Computed values

| crystal | functional | remark | adsorption energy from the free atom, once it has entered or rearranged the surface [eV] |
|---|---|---|---|
| a single Ta adatom on Au(111) under 1.5% of biaxial compression | r²SCAN+rVV10 | this method missed its lab check on metal adatoms; one such structure, met by chance | -6.756 |
| isolated C adatom on Ag(110) | r²SCAN+rVV10 | not checked against measurements; one such structure, met by chance | -3.694 |
| isolated W adatom on Mo(211) | r²SCAN+rVV10 | this method missed its lab check on metal adatoms; the slab's magnetism may be an artefact; one such structure, met by chance | -7.213 |
| a single Os adatom on Si(111), with one Cl on each top Si atom | r²SCAN+rVV10 | this method missed its lab check on metal adatoms; one such structure, met by chance | -5.776 |